Calculated properties

According to r²SCAN, AgAu(CN)2 (Immm) has a formation energy from the elements of 0.37 eV per atom.
At the r²SCAN level, YScGe (Pnma) (spin polarization neglected) shows a formation energy from the elements of -0.80 eV per atom.
According to PBE0, Ra2LaReO6 (Fm-3m) has an atomic volume of 16.3 Å3/atom.
According to r2SCAN+rVV10, PbThO3 (C2/m) (spin polarization neglected) has a formation energy from the elements of -2.93 eV per atom.
At the r2SCAN+rVV10 level, K4CuO2I2 (Ibam) shows a formation energy from the elements of -1.38 eV per atom.
According to r2SCAN+rVV10, Sr2GeO3Se (Cmc21) has an atomic volume of 19.0 Å3/atom.
At the HSE level, ordered Cs0.5Li0.5Cl (P3221) shows a calculated E_gap of 6.54 eV.
According to DD-r2SCANH with spin-orbit coupling, ScBr3 (R-3c) has a calculated E_gap of 4.21 eV. In the lab, ScBr3 (R-3) shows an optical gap of 3.5 eV (p to d band edge, approximate, optical absorption).